Simulation summary

Q: What does r2SCAN+D3(BJ) give for a (110) slab of chalcopyrite CuGaSe₂ (d_slab = 5.9 Å) (remark: doubtful: it includes the strain energy of another functional's geometry)?
A: The specific surface energy is 0.56 J/m².